Cd4SSe2Te (I-42m), (100) face, 12.2 Å film | r2SCAN (remark: doubtful: the cell's symmetry or starting geometry may have kept it from a lower structure) | ionization energy: 4.93 eV